Crystal, System, Functional, Remark, Initial-state In 1s binding-energy shift (relative to its element's mean in the defect-free film) [eV], Initial-state In 1s binding-energy shift (relative to the same atom without the defect) [eV]
In₂O₃ in the amorphous phase, "In atom (bonded to 6 O; 2.65 Å from the defect) at interstitial H (charge -1; as a hydroxyl; nearest metals In at 2.6 Å, In at 2.7 Å, In at 2.7 Å, In at 3.2 Å and In at 3.2 Å)", DFT-r2SCAN, "not checked against measurements; a learned potential made the glass; it may ionize in a larger cell; metals trap two of the electrons, and in HSE06 such forms are almost never as stable as charge +1; includes a lasting rearrangement of the glass; without the cell's charged background, about 0.2 eV higher per unit of positive charge; with the core hole its sign may differ", 0.28, 0.54
low-density amorphous structure of InGaZnO₄ at 5.53 grams per cubic centimetre, "In atom (bonded to 5 O; 3.62 Å from the defect) at interstitial H (charge +1; as a hydroxyl; nearest metals In at 2.7 Å, In at 2.7 Å, Ga at 2.9 Å, In at 3.6 Å and Ga at 4.0 Å)", DFT-r2SCAN, "not checked against measurements; a learned potential made the glass; without the cell's charged background, about 0.2 eV higher per unit of positive charge; with the core hole its sign may differ", -0.29, -0.03
amorphous In-Ga-Zn oxide (In:Ga:Zn = 4:2:3), "In atom (bonded to 6 O; 2.70 Å from the defect) at interstitial H (charge +1; as a hydroxyl; nearest metals Zn at 2.2 Å, Zn at 2.6 Å, In at 2.6 Å, In at 2.7 Å and In at 2.8 Å)", DFT-r2SCAN, "not checked against measurements; a learned potential made the glass; without the cell's charged background, about 0.2 eV higher per unit of positive charge; with the core hole its sign may differ", 0.10, 0.04
non-crystalline In–Ga–Zn oxide with [In]:[Ga]:[Zn] = 10:1:1, "In atom (bonded to 6 O; 3.80 Å from the defect) at interstitial H (charge -1; as H on metal; nearest metals In at 1.8 Å, In at 1.9 Å, Ga at 3.1 Å, Ga at 3.3 Å and In at 3.3 Å)", DFT-r2SCAN, "not checked against measurements; a learned potential made the glass; usually not the lowest form at this charge; includes a lasting rearrangement of the glass; without the cell's charged background, about 0.2 eV higher per unit of positive charge; with the core hole its sign may differ", 0.21, 0.17
non-crystalline In–Ga–Zn oxide with [In]:[Ga]:[Zn] = 5:1:3, "In atom (bonded to 5 O; 3.33 Å from the defect) at an O vacancy (charge +2; the missing O was bonded to 2 In and 2 Zn; nearest metals In at 2.4 Å, Zn at 2.5 Å, Zn at 2.5 Å, In at 2.7 Å and Zn at 3.0 Å)", DFT-r2SCAN, "not checked against measurements; a learned potential made the glass; without the cell's charged background, about 0.2 eV higher per unit of positive charge; with the core hole its sign may differ", -0.05, 0.37
amorphous In-Ga oxide (In:Ga = 3:1), "In atom (with a share of the trapped electrons; neighbours O at 2.17, 2.25, 2.26, 2.28 and 2.42 Å; nearest metal In at 3.11 Å; 3.41 Å from the defect) at interstitial H (charge -1; as a hydroxyl; nearest metals In at 2.5 Å, In at 2.5 Å, In at 2.8 Å, In at 3.0 Å and In at 3.1 Å)", DFT-r2SCAN, "not checked against measurements; a learned potential made the glass; it may ionize in a larger cell; metals trap two of the electrons, and in HSE06 such forms are almost never as stable as charge +1; includes a lasting rearrangement of the glass; without the cell's charged background, about 0.2 eV higher per unit of positive charge; with the core hole its sign may differ", 0.43, 0.76